First-principles data

Within r2SCAN+rVV10, BeCaF4 (I41/amd, tetragonal) is found to have a density of 2.92 g/cm³, an energy above competing phases of -32 meV/atom and a cohesive energy of 5.55 eV/atom.
Within r2SCAN meta-GGA, a (0001) slab of AgPd2Ba (R-3m, rhombohedral) is found to have a work function of 2.53 eV.
A (100) slab of TaSbO5 (P-1, triclinic) was studied in r2SCAN meta-GGA, where its ionization energy equals 6.91 eV.
As measured, HgAl2Se4 (spinel, Fd-3m) has a density of 6.06 g/cm³ (metastable high-pressure phase, X-ray density). Within HSE06+D3, defect chalcopyrite HgAl2Se4 (I-4) is found to have a calculated least direct gap of 2.56 eV, a density of 5.51 g/cm³ and an energy above competing phases of 7 meV/atom.
Bi2Pd3Cs (I4mm, tetragonal) was studied in r2SCAN+rVV10, where its density equals 9.14 g/cm³, its energy above competing phases equals 93 meV/atom, its cohesive energy equals 3.48 eV/atom and its states at Fermi level equals 0.72 per eV per atom.
Hf10N13 (C2/m, monoclinic) was studied in r2SCAN meta-GGA, where its net magnetic moment equals 0.00 μB/atom.
IrLiSe2 (P63/mmc, hexagonal) was studied in r2SCAN meta-GGA, where its volume equals 19.3 Å³/atom.
Pt2Ba3 (R-3, rhombohedral) was studied in r2SCAN meta-GGA, where its calculated band gap equals 0.00 eV.